formula  symmetry  case  functional  remark  E$_{abs}$ for electron photoemission to the conduction band from q = -5 (vertical) [eV]  E$_{em}$^vert (h⁺ capture, initial q = -5) [eV]
HfO2  Pca21  Ta on Hf's site, net spin 1 μB at charge -4 and 0 μB at charge -5  DD-r2SCAN  an unsure charge correction; such values missed their lab check  1.43  5.45